First-principles data

Compound & Symmetry & Case & Functional & Remark & Result & experiment \\
\hline
VNb5Sn2 & P-4m2 & +0.8% biaxial strain in the (100) plane & PET-OMat-S (machine-learned potential) & - & energy relative to the unstrained cell 1.298 meV/atom; mean in-plane stress, positive in tension 1.405 GPa & - \\
Fe3Sn2 & R-3m & -3% biaxial strain in the (0001) plane & DFT-PBEsol & - & calculated band gap 0.0 eV & - \\
Nb₂Sn₂PtS₁₀ & P3̄m1 & - & HSE06+D3(BJ) & - & density of states within about 0.4 eV of the Fermi level 0.203 states/eV per atom & - \\
Mn2AlB2 MAB phase & Cmmm & +2.4% biaxial strain in the (100) plane & HISS & doubtful: the cells may be in different spin or electronic states, so their differences needn't come from the stated change & net magnetic moment 1.2 μB per atom & - \\
CdI2-type hafnium(IV) sulfide & - & - & HSE06+D3 & - & lattice constant a 3.616 Å; lattice constant c 6.023 Å; density 5.907 g/cm³; mean distance to the nearest neighbour 2.532 Å; shortest distance from S to its first shell of neighbours 2.532 Å; longest distance from S to its first shell of neighbours 2.532 Å & a = 3.635 Å (CdI2 type), density = 6 g/cm³ (hexagonal) \\
Ni₂Co₄Fe & R3m & -1.5% biaxial strain in the (0001) plane, other dimensions held & DFT-PBEsol & - & density of states within about 0.2 eV of the Fermi level 1.133 states/eV per atom; spin polarisation near the Fermi level -49.84 %; largest spin moment on one atom 2.068 μB; energy relative to the unstrained cell 8.869 meV/atom; mean in-plane stress, positive in tension -9.034 GPa & - \\
CuAuAl2Se4 & I-4 & - & DFT-HSE06 & - & calculated smallest direct gap 1.773 eV & - \\
Mg3Nb6O11 & P-3m1 & - & evGW@r2SCAN & - & calculated band gap 1.4 eV & - \\
GaAlB₄ & Immm & - & DFT-PBEsol & - & density of states within about 0.4 eV of the Fermi level 0.137 states/eV per atom & - \\
Al₆InP₇ & R3m & +2% uniaxial strain along [11-20] & DFT-HSE06 & - & lattice constant a 3.910 Å; lattice constant c 66.89 Å; density 2.741 g/cm³; mean distance to the nearest neighbour 2.376 Å; shortest distance from Al to its first shell of neighbours 2.353 Å; longest distance from Al to its first shell of neighbours 2.402 Å & - \\
AgYSTe & R3̄m & - & PET-OMAD-S (machine-learned potential) & doubtful: it includes the strain energy of another functional's geometry & formation energy -1.2 eV per atom & - \\
CS2 & P42/mnm & +0.75% biaxial strain in the (001) plane & r2SCAN+D3(BJ) & - & lowest optical phonon at the zone centre (negative if imaginary) 53.89 cm⁻¹ & - \\
N-diniobium pentoxide & - & -2.4% biaxial strain in the (001) plane & r2SCAN+rVV10 & doubtful: the cell isn't fully relaxed & mean electron effective mass 0.77 electron masses & unstrained Nb2O5 (phase not stated): electron mass = 3 m_e (density-of-states) \\
PdIrScB₂ & I4̄m2 & - & DFT-PBEsol & without LO-TO splitting & highest zone-center phonon frequency 664 cm⁻¹ & - \\
Sc₄BP₂ & I4/mmm & - & DFT-r2SCAN & - & calculated band gap 0.0 eV & - \\
Ni₂TiHfSi₂ & Amm2 & -1.5% biaxial strain in the (001) plane & MGGAC & - & density of states within about 0.2 eV of the Fermi level 0.462 states/eV per atom & - \\
OsCoYGe₂ & I4̄m2 & - & DFT-HSE06 & - & calculated band gap 0.0 eV & - \\
Ba2SbTaO6 & R-3 & at 6 GPa & rev-vdW-DF2 & doubtful & hole mass (harmonic mean over directions) 0.338 m_e & - \\
hafnium digermanide (HfGe₂) & I4/mmm & - & DFT-r2SCAN & - & density 10.15 g/cm³; mean distance to the nearest neighbour 2.823 Å; lattice constant a 3.414 Å; lattice constant c 9.090 Å; shortest distance from Hf to another atom 2.879 Å & - \\
VS & I41md & - & MACE-MPA-0 (machine-learned potential) & - & elastic constant C44 83.07 GPa; Poisson's ratio (Hill average) 0.266; longitudinal speed of sound in a polycrystal 7.275 km/s; transverse speed of sound in a polycrystal 4.105 km/s; elastic Debye temperature 578.3 K & - \\
IrCr & P4/mmm & on the lattice of VIr & DFT-PBEsol & - & net magnetic moment 0.0 μB per atom & - \\
2H-aluminium nitride & - & +4.5% shear strain between [1-100] and [11-20] & DFT-r2SCAN & doubtful: the result may have an error that comes from the set-up or the analysis & hole mass (harmonic mean over directions) 0.744 m_e & - \\
Pd₃PtZr₂Si₄ & P4̄m2 & - & DFT-PBEsol & - & elastic constant C33 232.6 GPa; elastic constant C44 50.13 GPa; Poisson's ratio (Hill average) 0.369; longitudinal speed of sound in a polycrystal 5.319 km/s; transverse speed of sound in a polycrystal 2.426 km/s; elastic Debye temperature 324.6 K & - \\
Ti₂MgO₄ & Fd3̄m & - & MACE-MPA-0 (machine-learned potential) & - & volume 11 Å³ per atom & - \\
PdMn & P4/mmm & +1.5% uniaxial strain along [001] & DFT (LDA) & - & density of states within about 0.4 eV of the Fermi level 0.605 states/eV per atom; largest spin moment on one atom 3.669 μB & unstrained PdMn (CuAuI type, P4/mmm): ordered moment = 4.4 μB (for Mn, 298 K, neutron diffraction) \\
Co2PdSiO4 & Fmm2 & - & DFT-r2SCAN & - & net magnetic moment 0.8 μB per atom & - \\
MoTaAsP & Imm2 & -0.75% uniaxial strain along [100] & DFT-r2SCAN & - & density of states within about 0.2 eV of the Fermi level 0.360 states/eV per atom; mean Fermi velocity 5.005 10⁵ m/s; energy relative to the unstrained cell 0.854 meV/atom; uniaxial stress, positive in tension -2.248 GPa & - \\
NaLiRaSnS4 & I-4 & on the lattice of NaLiRaSnSe4 & DFT-PBEsol & - & median energy of the optical transitions 5.570 eV & - \\
HgMg₃TeSe₃ & Ima2 & - & PBEsol+D3(BJ) & - & hole mass (harmonic mean over directions) 0.421 m_e & - \\
SrCa2YTe4 & P2/m & - & MACE-MPA-0 (machine-learned potential) & - & bulk modulus 38 GPa & - \\
SnGaO₃ & P3̄1m & - & DFT-HSE06 & - & calculated smallest direct gap 2.912 eV & - \\
KSmSe2 & R-3m & +2% uniaxial strain along [11-20] & DFT-PBEsol & - & net magnetic moment 1.2 μB per atom & - \\